DFT results

compound  case  functional  remark  result
an O vacancy near the interface of amorphous HfO2 on amorphous In3GaZn2O8  6.0 Å into the amorphous HfO2 from interface 2, total charge +1, reaction: H in the O vacancy → the vacancy + H on a nearby anion  r2SCAN + transition-state theory with a kT/h prefactor  one path at one site in one model; may include a change elsewhere in the stack; a lower spin state wasn't relaxed; not checked against measurements  log10(k_forward [s⁻¹]), ZPE included, at 125 °C -22.6; log10(k_forward [s⁻¹]), ZPE included, at 400 °C -7.8
ordinary Ga–O bond in the vicinity of the interface of amorphous Al2O3 on amorphous InGaZnO4  1.1 Å into the amorphous InGaZnO4 from interface 2, total charge 0, reaction: Ga-O + H2 → Ga-H + H-O  RPBE + transition-state theory with a kT/h prefactor  one path at one site in one model; may include a change elsewhere in the stack; the bonds that change differ from those named; not checked against measurements  log10(k_forward [s⁻¹]), ZPE included, at 125 °C 5.0; log10(k_forward [s⁻¹]), ZPE included, at 400 °C 8.5
O vacancy near the interface of HfO2/SiO2 on the Si(001) substrate  0.3 Å into the Si from interface 1, the upper (001) face of Si against SiO2, total charge +1, reaction: Si-H-Si → Si-Si + H on a nearby anion  HSE06 + transition-state theory with a kT/h prefactor  one path at one site in one model; not checked against measurements  log10(k_forward [s⁻¹]), ZPE included, at 125 °C -14.1; log10(k_forward [s⁻¹]), ZPE included, at 400 °C -2.8
an O dangling bond (backed by two Hf) near the interface of amorphous HfO2 on monolayer WSe2  1.5 Å into the amorphous HfO2 from interface 1, total charge 0, reaction: O-H + H′2 → O-H′ + HH′  HISS + transition-state theory with a kT/h prefactor  one path at one site in one model; not checked against measurements  log10(k_forward [s⁻¹]), ZPE included, at 125 °C -11.5; log10(k_forward [s⁻¹]), ZPE included, at 400 °C -1.3; common logarithm of the zero-point-corrected back-reaction rate in s⁻¹ at 125 °C -10.8; common logarithm of the zero-point-corrected back-reaction rate in s⁻¹ at 400 °C -0.9
•C≡C3 dangling-bond defect centered on a top-layer Si site near the SiO2/4H-SiC{0001} interface (model 4)  0.9 Å into the 4H-SiC from interface 1, the Si face, (0001), of 4H-SiC against SiO2, total charge 0, reaction: C-H → bare C + H on a nearby anion  HISS + transition-state theory with a kT/h prefactor  one path at one site in one model; the same calculation in HSE06 missed its lab check  log10(k_forward [s⁻¹]), ZPE included, at 125 °C -41.0; log10(k_forward [s⁻¹]), ZPE included, at 400 °C -18.7
N dangling bond (backed by two Si) near the interface of nitrided SiO2 on Si0.75Ge0.25(110) strained to Si  0.3 Å into the amorphous SiO2 from interface 2, total charge 0, reaction: N• + H2 → N-H + H  HSE06 + transition-state theory with a kT/h prefactor  one path at one site in one model; the released atom ends up bonded, not free; the reactants have a lower arrangement; not checked against measurements  log10(k_forward [s⁻¹]), ZPE included, at 125 °C 7.2; log10(k_forward [s⁻¹]), ZPE included, at 400 °C 9.8
O-vacancy defect near the interface of an amorphous HfO2 film on amorphous InGa3Zn2O8  2.6 Å into the amorphous InGa3Zn2O8 from interface 2, total charge +1, reaction: H in the O vacancy → the vacancy + H on a nearby anion  HSE06 + transition-state theory with a kT/h prefactor  one path at one site in one model; not checked against measurements  log10(k_forward [s⁻¹]), ZPE included, at 125 °C -5.3; log10(k_forward [s⁻¹]), ZPE included, at 400 °C 2.4
O-vacancy defect near the interface between GeO2 and Ge(001)  0.6 Å into the amorphous GeO2 from interface 1, total charge 0, reaction: Ge-Ge + H2O → Ge-OH + H-Ge  r2SCAN + transition-state theory with a kT/h prefactor  one path at one site in one model; an end point may not be fully relaxed; may include a change elsewhere in the stack; the path dips below its start; not checked against measurements  log10(k_forward [s⁻¹]), ZPE included, at 125 °C 6.5; log10(k_forward [s⁻¹]), ZPE included, at 400 °C 9.4
Si2N2O on Si(001)  Si dangling bond (backed by three Si, a centre of the Pb family) near the interface, 0.8 Å into the Si from interface 1, total charge 0, reaction: Si-H + H′2 → Si-H′ + HH′  r2SCAN + transition-state theory with a kT/h prefactor  one path at one site in one model; the same calculation in HSE06 missed its lab check  log10(k_forward [s⁻¹]), ZPE included, at 125 °C -16.5; log10(k_forward [s⁻¹]), ZPE included, at 400 °C -4.2; common logarithm of the zero-point-corrected back-reaction rate in s⁻¹ at 125 °C -17.8; common logarithm of the zero-point-corrected back-reaction rate in s⁻¹ at 400 °C -5.0
O-vacancy defect near the interface of an amorphous Al2O3 film on amorphous SiO2  0.6 Å into the amorphous Al2O3 from interface 1, total charge +2, reaction: H in the O vacancy + H on a nearby anion → the vacancy + H2  r2SCAN + transition-state theory with a kT/h prefactor  one path at one site in one model; the H2 is bound to the site; not checked against measurements  log10(k_forward [s⁻¹]), ZPE included, at 125 °C 3.0; log10(k_forward [s⁻¹]), ZPE included, at 400 °C 7.3
regular Al-O bond near the interface of Al2O3 on As-terminated In0.5Ga0.5As(001)  1.0 Å into the amorphous Al2O3 from interface 1, the upper As-terminated (001) face of In0.5Ga0.5As against Al2O3, total charge 0, reaction: Al-O + H2 → Al-H + H-O  HSE06 + transition-state theory with a kT/h prefactor  one path at one site in one model; the bonds that change differ from those named; not checked against measurements  log10(k_forward [s⁻¹]), ZPE included, at 125 °C -14.0; log10(k_forward [s⁻¹]), ZPE included, at 400 °C -2.8
regular Si-O bond near the interface of SiO2 on Si0.5Ge0.5(001) strained to Si  0.6 Å into the Si0.5Ge0.5 from interface 1, total charge 0, reaction: Si-O + H2 → Si-H + H-O  HSE06 + transition-state theory with a kT/h prefactor  one path at one site in one model; the reactants have a lower arrangement; not checked against measurements  log10(k_forward [s⁻¹]), ZPE included, at 125 °C -15.3; log10(k_forward [s⁻¹]), ZPE included, at 400 °C -3.6
O vacancy near the amorphous SiO2/amorphous InGaZnO4 interface (model 2)  6.6 Å into the amorphous InGaZnO4 from interface 1, total charge 0, reaction: the O vacancy + H2 → 2 H on its cations  HISS + transition-state theory with a kT/h prefactor  one path at one site in one model; not checked against measurements  log10(k_forward [s⁻¹]), ZPE included, at 125 °C -2.6; log10(k_forward [s⁻¹]), ZPE included, at 400 °C 4.0; common logarithm of the zero-point-corrected back-reaction rate in s⁻¹ at 125 °C -14.4; common logarithm of the zero-point-corrected back-reaction rate in s⁻¹ at 400 °C -3.0
a Ge dangling bond (backed by two Ge and one Si) near the interface of SiO2 on relaxed Si0.25Ge0.75(001)  0.5 Å into the Si0.25Ge0.75 from interface 2, total charge +1, reaction: Ge-H + H in a bond of the channel → bare Ge + H2  HISS + transition-state theory with a kT/h prefactor  one path at one site in one model; the reactants have a lower arrangement; the same calculation in HSE06 missed its lab check  log10(k_forward [s⁻¹]), ZPE included, at 125 °C -0.1; log10(k_forward [s⁻¹]), ZPE included, at 400 °C 5.5
unsaturated bond on a Ga atom bonded to three N atoms, close to the interface of Si3N4 on the polar faces of Al0.25Ga0.75N  0.6 Å into the Al0.25Ga0.75N from interface 1, the metal face, (0001), of Al0.25Ga0.75N against Si3N4, total charge 0, reaction: among the atoms of Ga• + HF, a step that breaks Al-H and N-H and forms H-H  LC-ωPBE + transition-state theory with a kT/h prefactor  one path at one site in one model; a more direct path may be much lower; a carrier stays in the bands, so the reacting atoms have another charge; not checked against measurements  log10(k_forward [s⁻¹]), ZPE included, at 125 °C 1.3; log10(k_forward [s⁻¹]), ZPE included, at 400 °C 6.3
threefold-coordinated Si atom bonded to two Ge and one Si close to the interface between a HfO2/SiO2 bilayer and Si0.75Ge0.25(001) epitaxially strained to Si  0.6 Å into the Si0.75Ge0.25 from interface 4, the lower (001) face of Si0.75Ge0.25 against SiO2, total charge +1, reaction: Si-H + H on an anion → bare Si + H2  HISS + transition-state theory with a kT/h prefactor  one path at one site in one model; an end point may not be fully relaxed; the same calculation in HSE06 missed its lab check  log10(k_forward [s⁻¹]), ZPE included, at 125 °C 7.6; log10(k_forward [s⁻¹]), ZPE included, at 400 °C 10.0
O vacancy near the a-Al2O3/c-In2O3(001) (bixbyite) interface  0.1 Å into the amorphous Al2O3 from interface 1, total charge +1, reaction: H in the O vacancy → the vacancy + H on a nearby anion  HSE06 + transition-state theory with a kT/h prefactor  one path at one site in one model; not checked against measurements  log10(k_forward [s⁻¹]), ZPE included, at 125 °C 1.6; log10(k_forward [s⁻¹]), ZPE included, at 400 °C 6.4; common logarithm of the zero-point-corrected back-reaction rate in s⁻¹ at 125 °C -1.3; common logarithm of the zero-point-corrected back-reaction rate in s⁻¹ at 400 °C 4.7
a Si dangling bond (backed by two Si and one O) near the interface of SiO2 on Si(001)  1.2 Å into the Si from interface 1, total charge 0, reaction: Si• + HF → Si-F + H  LC-ωPBE + transition-state theory with a kT/h prefactor  one path at one site in one model; the released atom ends up bonded, not free; not checked against measurements  log10(k_forward [s⁻¹]), ZPE included, at 125 °C 1.1; log10(k_forward [s⁻¹]), ZPE included, at 400 °C 6.1; common logarithm of the zero-point-corrected back-reaction rate in s⁻¹ at 125 °C -12.9; common logarithm of the zero-point-corrected back-reaction rate in s⁻¹ at 400 °C -2.1
unsaturated bond on a Ga atom bonded to three N atoms, close to the interface of SiO2 on the polar faces of GaN  0.7 Å into the GaN from interface 1, the Ga face, (0001), of GaN against SiO2, total charge 0, reaction: among the atoms of Ga• + HCl, a step that breaks O-H and forms Ga-Cl  HISS + transition-state theory with a kT/h prefactor  one path at one site in one model; a more direct path may be much lower; an end point may not be fully relaxed; no saddle lies above both ends; not checked against measurements  log10(k_forward [s⁻¹]), ZPE included, at 125 °C 2.1; log10(k_forward [s⁻¹]), ZPE included, at 400 °C 6.7
ordinary Al–O bond in the vicinity of the interface of amorphous Al2O3 on amorphous InGa3Zn2O8  0.8 Å into the amorphous Al2O3 from interface 2, total charge 0, reaction: Al-O + H2 → Al-H + H-O  r2SCAN + transition-state theory with a kT/h prefactor  one path at one site in one model; not checked against measurements  log10(k_forward [s⁻¹]), ZPE included, at 125 °C 9.8; log10(k_forward [s⁻¹]), ZPE included, at 400 °C 11.3
regular O atom near the a-Al2O3/a-In3GaZn2O8 interface  0.1 Å into the amorphous In3GaZn2O8 from interface 1, total charge +1, reaction: O-H → H on another O, sought towards the channel's middle  HISS + transition-state theory with a kT/h prefactor  one path at one site in one model; not checked against measurements  log10(k_forward [s⁻¹]), ZPE included, at 125 °C 9.0; log10(k_forward [s⁻¹]), ZPE included, at 400 °C 10.8; common logarithm of the zero-point-corrected back-reaction rate in s⁻¹ at 125 °C 3.3; common logarithm of the zero-point-corrected back-reaction rate in s⁻¹ at 400 °C 7.5
O-vacancy defect near the interface of an amorphous HfO2 film on amorphous SiO2  2.0 Å into the amorphous HfO2 from interface 1, total charge +2, reaction: H in the O vacancy + H on a nearby anion → the vacancy + H2  HISS + transition-state theory with a kT/h prefactor  one path at one site in one model; may include a change elsewhere in the stack; not checked against measurements  log10(k_forward [s⁻¹]), ZPE included, at 125 °C 0.4; log10(k_forward [s⁻¹]), ZPE included, at 400 °C 5.7
•Si≡Si3 defect near the Al2O3/Si(001) interface  0.9 Å into the Si from interface 1, the upper (001) face of Si against Al2O3, total charge 0, reaction: Si-H + H2O → Si-OH + H2  r2SCAN + transition-state theory with a kT/h prefactor  one path at one site in one model; a route with other bond changes is lower; not checked against measurements  log10(k_forward [s⁻¹]), ZPE included, at 125 °C -5.5; log10(k_forward [s⁻¹]), ZPE included, at 400 °C 2.2; common logarithm of the zero-point-corrected back-reaction rate in s⁻¹ at 125 °C -10.8; common logarithm of the zero-point-corrected back-reaction rate in s⁻¹ at 400 °C -0.9
a Si dangling bond (backed by two Si and one O) near the interface of HfO2 on Si(001)  0.6 Å into the Si from interface 2, the lower (001) face of Si against HfO2, total charge 0, reaction: Si-H → H in one of that atom's back bonds  HISS + transition-state theory with a kT/h prefactor  one path at one site in one model; the same calculation in HSE06 missed its lab check  log10(k_forward [s⁻¹]), ZPE included, at 125 °C -15.3; log10(k_forward [s⁻¹]), ZPE included, at 400 °C -3.5
O-vacancy defect near the interface of an amorphous HfO2 film on amorphous InGaZn4O7  6.6 Å into the amorphous InGaZn4O7 from interface 2, total charge 0, reaction: the O vacancy + H2 → 2 H on its cations  r2SCAN+rVV10 + transition-state theory with a kT/h prefactor  one path at one site in one model; not checked against measurements  log10(k_forward [s⁻¹]), ZPE included, at 125 °C 4.3; log10(k_forward [s⁻¹]), ZPE included, at 400 °C 8.1; common logarithm of the zero-point-corrected back-reaction rate in s⁻¹ at 125 °C -1.9; common logarithm of the zero-point-corrected back-reaction rate in s⁻¹ at 400 °C 4.4
O-vacancy defect near the interface of an amorphous Al2O3 film on amorphous InGaZn4O7  5.1 Å into the amorphous Al2O3 from interface 2, total charge +1, reaction: H in the O vacancy → the vacancy + H on a nearby anion  HISS + transition-state theory with a kT/h prefactor  one path at one site in one model; may include a change elsewhere in the stack; not checked against measurements  log10(k_forward [s⁻¹]), ZPE included, at 125 °C -21.2; log10(k_forward [s⁻¹]), ZPE included, at 400 °C -7.0; common logarithm of the zero-point-corrected back-reaction rate in s⁻¹ at 125 °C 1.3; common logarithm of the zero-point-corrected back-reaction rate in s⁻¹ at 400 °C 6.3
unsaturated bond on a Si atom bonded to three N atoms, close to the interface of Si3N4 on the polar faces of GaN  5.1 Å into the amorphous Si3N4 from interface 2, the N face, (000-1), of GaN against Si3N4, total charge 0, reaction: Si-H → bare Si + H on a nearby anion  HSE06 + transition-state theory with a kT/h prefactor  one path at one site in one model; more than one step, with one saddle converged; not checked against measurements  log10(k_forward [s⁻¹]), ZPE included, at 125 °C -12.2; log10(k_forward [s⁻¹]), ZPE included, at 400 °C -1.7; common logarithm of the zero-point-corrected back-reaction rate in s⁻¹ at 125 °C 6.6; common logarithm of the zero-point-corrected back-reaction rate in s⁻¹ at 400 °C 9.4
Si2=N• dangling bond near the Si3N4/Si(001) interface  1.6 Å into the amorphous Si3N4 from interface 2, total charge 0, reaction: N• + H2 → N-H + H  HISS + transition-state theory with a kT/h prefactor  one path at one site in one model; the bonds that change differ from those named; the released atom ends up bonded, not free; a carrier stays in the bands, so the reacting atoms have another charge; not checked against measurements  log10(k_forward [s⁻¹]), ZPE included, at 125 °C 8.7; log10(k_forward [s⁻¹]), ZPE included, at 400 °C 10.7; common logarithm of the zero-point-corrected back-reaction rate in s⁻¹ at 125 °C 6.2; common logarithm of the zero-point-corrected back-reaction rate in s⁻¹ at 400 °C 9.2
Si dangling bond (Si₂Ge back-bonds) near the interface of HfO2/SiO2 with Si0.5Ge0.5(001) strained to the Si lattice  0.5 Å into the Si0.5Ge0.5 from interface 1, the upper (001) face of Si0.5Ge0.5 against SiO2, total charge 0, reaction: Si• + H2 → Si-H + H  r2SCAN + transition-state theory with a kT/h prefactor  one path at one site in one model; the bonds that change differ from those named; the released atom ends up bonded, not free; the same calculation in HSE06 missed its lab check  log10(k_forward [s⁻¹]), ZPE included, at 125 °C -3.6; log10(k_forward [s⁻¹]), ZPE included, at 400 °C 3.4; common logarithm of the zero-point-corrected back-reaction rate in s⁻¹ at 125 °C -0.8; common logarithm of the zero-point-corrected back-reaction rate in s⁻¹ at 400 °C 5.1
ordinary Si–O bond in the vicinity of the interface of amorphous La2O3 on amorphous SiO2  2.7 Å into the amorphous SiO2 from interface 1, total charge 0, reaction: Si-O + H2 → Si-H + H-O  RPBE + transition-state theory with a kT/h prefactor  one path at one site in one model; may include a change elsewhere in the stack; not checked against measurements  log10(k_forward [s⁻¹]), ZPE included, at 125 °C -9.2; log10(k_forward [s⁻¹]), ZPE included, at 400 °C 0.1; common logarithm of the zero-point-corrected back-reaction rate in s⁻¹ at 125 °C -7.0; common logarithm of the zero-point-corrected back-reaction rate in s⁻¹ at 400 °C 1.4
Ga dangling bond back-bonded to three N atoms near the Al2O3/Al0.25Ga0.75N(0001) interface  0.9 Å into the Al0.25Ga0.75N from interface 1, the Ga face, (0001), of Al0.25Ga0.75N against Al2O3, total charge 0, reaction: Ga• + HF → Ga-F + H  LC-ωPBE + transition-state theory with a kT/h prefactor  one path at one site in one model; the released atom ends up bonded, not free; the reactants have a lower arrangement; not checked against measurements  log10(k_forward [s⁻¹]), ZPE included, at 125 °C 5.7; log10(k_forward [s⁻¹]), ZPE included, at 400 °C 8.9
threefold-coordinated Ge atom bonded to two Ge and one O, close to the Al2O3/Ge(001) interface  0.9 Å into the Ge from interface 1, the upper (001) face of Ge against Al2O3, total charge +1, reaction: Ge-H + H on an anion → bare Ge + H2  r2SCAN + transition-state theory with a kT/h prefactor  one path at one site in one model; not checked against measurements  log10(k_forward [s⁻¹]), ZPE included, at 125 °C -6.2; log10(k_forward [s⁻¹]), ZPE included, at 400 °C 1.8